First-principles data

At the rev-vdW-DF2 level, the reaction SiCl* → Cl* + Si* on Si/Ti-terminated C54-TiSi2(131) (axes a < b < c) (remark: this method missed its lab check; the saddle is mainly another motion than the bond's breaking) shows a reaction barrier measured from the adsorbed reactant of 0.01 eV.

At the rev-vdW-DF2 level, the CH3NH* → CH3N* + H* step on the Ni-terminated δ-Ni2Si(100) slab (axes b < a < c) (remark: this method missed its lab check) shows a reaction barrier measured from the adsorbed reactant of 1.44 eV.

According to RPBE//rev-vdW-DF2, the reaction CHNH* → CH* + NH* on Ir(111) has a reaction barrier measured from the adsorbed reactant of 1.49 eV.

At the rev-vdW-DF2 level, the formation of Rh(CO)2* and CH3NC(CH3)NCH2* from Rh(CH3NC(CH3)NCH2)(CO)2* on RhAl(110) terminated by both Al and Rh atoms (remark: this method missed its lab check) shows a reaction barrier measured from the adsorbed reactant of 0.23 eV.

According to RPBE//rev-vdW-DF2, CH2NC(CH3)NC* → CHNC(CH3)NC* + H* on Ru(10-15) has a reaction barrier measured from the adsorbed reactant of 0.50 eV.

According to r2SCAN+rVV10//rev-vdW-DF2, the reaction ring-C5* → CCCCC* on Mo(321) (ring-C5: a ring of bare carbon atoms) (remark: the same calculation in rev-vdW-DF2 missed its lab check) has a reaction barrier measured from the adsorbed reactant of 0.36 eV.

At the optB88-vdW//rev-vdW-DF2 level, the CoH(PF2)(PF3)* fragmentation step giving CoH(PF3)* + PF2* on a CoAl(110) slab with an Al/Co mixed termination (remark: the same calculation in rev-vdW-DF2 missed its lab check) shows a reaction barrier measured from the adsorbed reactant of 0.76 eV.

According to optB88-vdW//rev-vdW-DF2, the splitting of adsorbed Ta(NH)Cl2 into adsorbed TaNCl2 and one hydrogen adatom on the nitrogen-terminated (10-11) plane of epsilon-phase TaN (remark: the same calculation in rev-vdW-DF2 missed its lab check; the barrier may be far too high, as the path may not begin at the reactant's lowest pose) has a reaction barrier measured from the adsorbed reactant of 1.13 eV.

At the r2SCAN+rVV10//rev-vdW-DF2 level, the reaction Ir(CH3C(O)CHC(CH2)O)(acac)2* → Ir(acac)2* + CH3C(O)CHC(CH2)O* on Si-terminated IrSi(011) (axes b < a < c) (acac: acetylacetonate) (remark: the same calculation in rev-vdW-DF2 missed its lab check; the barrier may be too low, as DFT didn't follow the whole path; DFT didn't follow the whole path) shows a reaction barrier measured from the adsorbed reactant of 1.29 eV.

At the rev-vdW-DF2 level, the reaction CHCHCHC* → CHCHC* + CH* on Si-terminated ZrSi2(021) (axes c < a < b) (remark: this method missed its lab check) shows a reaction barrier measured from the adsorbed reactant of 1.27 eV.

According to rev-vdW-DF2, the elementary step CH3CC* + * → CH2CC* + H* on tetragonal MoSi2(112) with Si termination (remark: this method missed its lab check; the surface itself rearranges) has a reaction barrier measured from the adsorbed reactant of 1.74 eV.

According to optB88-vdW//rev-vdW-DF2, PF2O* → PF2* + O* on Rh(211) (remark: the same calculation in rev-vdW-DF2 missed its lab check) has a reaction barrier measured from the adsorbed reactant of 0.95 eV.

At the r2SCAN+rVV10//rev-vdW-DF2 level, the reaction CH3CH(CH3)OH* → CH3C(CH3)OH* + H* on Co(0001) (remark: the same calculation in rev-vdW-DF2 missed its lab check) shows a reaction barrier measured from the adsorbed reactant of 1.06 eV and an apparent activation energy relative to the gas-phase reactant of 0.22 eV.

According to RPBE//rev-vdW-DF2, the reaction Al(C2H5)3Br* → Al(C2H5)2Br* + C2H5* on Al-terminated γ-TiAl(110) (remark: only an estimate, as no saddle converged; further bonds break past the saddle) has a reaction barrier measured from the adsorbed reactant of 0.41 eV.

At the RPBE//rev-vdW-DF2 level, the reaction SiHN(CH3)2* → N(CH3)2* + SiH* on Ru/Si-terminated CsCl-type RuSi(110) shows a reaction barrier measured from the adsorbed reactant of 1.07 eV.

According to rev-vdW-DF2, the decomposition of adsorbed SiIOC(CH3)(CHC(CH3)(O)) to adsorbed acetylacetonate and adsorbed SiI on the silicon-terminated (111) surface of CoSi2 (acac: acetylacetonate) (remark: this method missed its lab check) has a reaction barrier measured from the adsorbed reactant of 1.35 eV.

At the rev-vdW-DF2 level, cyclo[C(CH2CH3)(SiH2)CHCHCHCH]* → cyclo[C(CH2CH3)(SiH)CHCHCHCH]* + H* on the Si-terminated (111) surface of NiSi2 (remark: this method missed its lab check) shows a reaction barrier measured from the adsorbed reactant of 0.42 eV.

According to RPBE//rev-vdW-DF2, Ru(OH)* → RuO* + H* on the Al-terminated RuAl(100) surface has a reaction barrier measured from the adsorbed reactant of 1.34 eV.

At the RPBE//rev-vdW-DF2 level, the elementary step cyclo[C(CH2)CHCHCHCH]* → cyclo[C(CH)CHCHCHCH]* + H* over Si-terminated PtSi(011) (lattice parameters b < a < c) shows a reaction barrier measured from the adsorbed reactant of 1.75 eV and an apparent activation energy relative to the gas-phase reactant of 0.11 eV.

At the rev-vdW-DF2 level, the reaction Al(Me-amd)* → Al* + Me-amd* on Al/Ni-terminated NiAl(110) (Me-amd: N,N'-dimethylacetamidinate) (remark: this method missed its lab check; the saddle has no imaginary mode on a rigid slab; DFT didn't follow the whole path) shows a reaction barrier measured from the adsorbed reactant of 1.22 eV.

According to RPBE//rev-vdW-DF2, the reaction CH3NCH2* → CH3NCH* + H* on Al/Ir-terminated IrAl(110) (remark: the saddle has no imaginary mode on a rigid slab) has a reaction barrier measured from the adsorbed reactant of 0.51 eV and an apparent activation energy relative to the gas-phase reactant of -0.14 eV.

At the RPBE//rev-vdW-DF2 level, the decomposition of SiH3N(CH3)2* to SiH2N(CH3)2* + H* over Ni/Si-terminated NiSi(111) in the presence of coadsorbed CH2CHCH2 (1.7 nm⁻²) (surface cell area 1.16 nm²) (remark: an adsorbed state may be short-lived; the reactant is unbound in this method, so this means little) shows a reaction barrier measured from the adsorbed reactant of 0.06 eV.

At the RPBE//rev-vdW-DF2 level, the SiCl* → Cl* + Si* step on silicon-terminated TaSi2(10-12) (remark: DFT didn't follow the whole path) shows a reaction barrier measured from the adsorbed reactant of 0.87 eV.

At the r2SCAN+rVV10//rev-vdW-DF2 level, CH3O* → CH3* + O* on Ni(111) (remark: the same calculation in rev-vdW-DF2 missed its lab check) shows a reaction barrier measured from the adsorbed reactant of 1.55 eV.